{"compound": "LiCr2InF8", "space_group": "I422", "method": "PBE", "remark": "doubtful", "hole mass (harmonic mean over directions) [m_e]": 5.284}